Calculated properties

orthorhombic CrTiCN in Pmmm, orthorhombic, shear strain of +3% between the [010] and [001] directions | DFT-LDA | density of states N(E) averaged over approximately EF ± 0.4 eV: 0.370 states/eV per atom | maximum local spin moment: 1.841 μB
trigonal TaNbVN3 in P3m1, trigonal | r2SCAN meta-GGA | density of states N(E) averaged over approximately EF ± 0.4 eV: 0.114 states/eV per atom
rhombohedral cobalt aluminide (CoAl) in R-3m, rhombohedral, spins antiparallel between neighbouring (0001) planes | DFT-LDA | density of states N(E) averaged over approximately EF ± 0.4 eV: 0.997 states/eV per atom | maximum local spin moment: 0.610 μB
rhombohedral PbRe2O6 in R-3m, rhombohedral, uniaxial strain ∥ [0001]: +1.2% | r2SCAN meta-GGA | density of states N(E) averaged over approximately EF ± 0.4 eV: 0.384 states/eV per atom
tetragonal Mg3PdAu8 in P-4m2, tetragonal, cell parameters taken from Mg3PdCu8 | GGA-PBEsol | density of states N(E) averaged over approximately EF ± 0.4 eV: 0.252 states/eV per atom
monoclinic Zr3WGe3Si5 in P2, monoclinic | revPBE | density of states N(E) averaged over approximately EF ± 0.4 eV: 0.287 states/eV per atom
WGe2SiO8 in Immm, +1.2% biaxial strain in the (001) plane | GGA-PBE | density of states N(E) averaged over approximately EF ± 0.4 eV: 0.230 states/eV per atom | E_strain: 4.109 meV/atom | direction-averaged in-plane stress σip (positive for tension): 5.773 GPa
monoclinic PbSi2Ge3 in Cm, monoclinic | r2SCAN meta-GGA | density of states N(E) averaged over approximately EF ± 0.4 eV: 0.082 states/eV per atom
monoclinic Si8C3Ge5 in Pm, monoclinic, pressurized to 8 GPa | r2SCAN meta-GGA | density of states N(E) averaged over approximately EF ± 0.4 eV: 0.117 states/eV per atom
monoclinic NaVPO5 in C2/c, monoclinic, spins antiparallel between neighbouring (001) planes | GGA-PBEsol | density of states N(E) averaged over approximately EF ± 0.4 eV: 0.331 states/eV per atom | maximum local spin moment: 0.772 μB | ΔE with respect to the FM-initialized state: 88.96 meV per V atom
orthorhombic MoIrSiGe in Pmm2, orthorhombic | WC | density of states N(E) averaged over approximately EF ± 0.4 eV: 0.540 states/eV per atom
trigonal HfMoN2 in P-3m1, trigonal, P-3m1 atomic arrangement with 25% mixed pairs | r2SCAN meta-GGA | density of states N(E) averaged over approximately EF ± 0.4 eV: 0.388 states/eV per atom | relative energy E_rel (reference: P3m1 ordering): -10.07 meV/atom
cubic Mg3Ru2 in P4132, cubic, +1% biaxial strain parallel to (001), zero out-of-plane strain | GGA-PBE | density of states N(E) averaged over approximately EF ± 0.4 eV: 0.540 states/eV per atom | E_strain: 2.331 meV/atom | direction-averaged in-plane stress σip (positive for tension): 2.291 GPa
cubic Mn3Ga in Fm-3m, cubic, treated as non-magnetic | GGA-PBEsol | density of states N(E) averaged over approximately EF ± 0.4 eV: 1.647 states/eV per atom | energy referenced to the solution from a ferromagnetic initial guess: 48.54 meV per Mn atom
trigonal Ga5SbAs6 in P3m1, trigonal | PW91 | density of states N(E) averaged over approximately EF ± 0.4 eV: 0.267 states/eV per atom
monoclinic WTiRu2O8 in P2/m, monoclinic, uniaxial [001] strain of +1.5%, laterally clamped | r2SCAN meta-GGA | density of states N(E) averaged over approximately EF ± 0.4 eV: 0.515 states/eV per atom | E_strain: 2.108 meV/atom | stress along the uniaxial loading direction (positive for tension): 4.828 GPa